DFT results

Compound, Space group, Method, net magnetic moment μ [μ_B/atom], experiment
barium chromium niobium oxide (Ba2CrNbO6), "P6_3/mmc, hexagonal", r²SCAN+U, 0.00, -
ytterbium diboride, "P6/mmm, hexagonal", DFT-r2SCAN, 0.00, -
lanthanum iron gallium sulfide (La3FeGaS7), "P6_3, hexagonal", DFT-r2SCAN, 0.00, -
calcium vanadium oxide (CaVO3), "R-3c, rhombohedral", DFT-r2SCAN, 0.20, -
LuCoC, P42/mmc, DFT-r2SCAN, 0.00, -
CrCoP, Pnma, DFT-r2SCAN, 0.47, -
Hf4TiN4, I4/m, DFT-r2SCAN, 0.04, -
CoTeO4, "P2/m, monoclinic", r²SCAN+U+rVV10, 0.00, -
vanadium gallium carbide (V6Ga2C), "I4/mmm, tetragonal", DFT-r2SCAN, 0.00, -
copper tungsten oxide (Cu3WO6), "Pa-3, cubic", DFT-r2SCAN, 0.00, -
Nb12O29, C2/m, DFT-r2SCAN, 0.03, -
orthorhombic MnCoSi, Pnma, DFT-r2SCAN, 1.32, -
manganese titanium telluride (Mn2TiTe6), "C2/m, monoclinic", r²SCAN+rVV10, 0.70, -
NiF3, R-3, r²SCAN+U, 0.25, -
tin molybdenum oxide (SnMoO2), "C2/m, monoclinic", r²SCAN+rVV10, 0.00, -
Ti2VC2, C2/m, DFT-r2SCAN, 0.00, -
spinel nickel germanate, -, r²SCAN+U, 0.00, -
TiTa2O6, C2/m, r²SCAN+U, 0.00, -
Y2Mn2Si2C, "C2/m, monoclinic", DFT-r2SCAN, 0.00, -
A-site-ordered perovskite YCu3Mn4O12, Im-3, DFT-r2SCAN, 0.50, saturation moment per atom 0.47 μB
ZrNi4In intermetallic, "F-43m, cubic", DFT-r2SCAN, 0.04, -
sodium copper hafnium chloride (NaCu2HfCl8), "P-1, triclinic", r²SCAN+rVV10, 0.00, -
calcium iron oxide (Ca2Fe9O13), "C2/m, monoclinic", DFT-r2SCAN, 0.00, -
Ca2As, Cmcm, r²SCAN+rVV10, 0.00, -
BaAg2CuV2O8, "P-1, triclinic", DFT-r2SCAN, 0.00, -
Mn2TiV3(PO4)6, "P1, triclinic", r²SCAN+U, 0.00, -
NbTeSe, "R3m, rhombohedral", r²SCAN+rVV10, 0.28, -
Ca2CoTeO6, P21/c, r²SCAN+U, 0.00, -
barium copper fluoride (Ba2CuF6), "I4/mmm, tetragonal", DFT-r2SCAN, 0.00, -
hedenbergite (CaFeSi2O6), -, r²SCAN+U, 0.00, -
BiNi9TeS8, P4/mmm, DFT-r2SCAN, 0.00, -
Sr2NiIr intermetallic, "R3m, rhombohedral", r²SCAN+rVV10, 0.00, -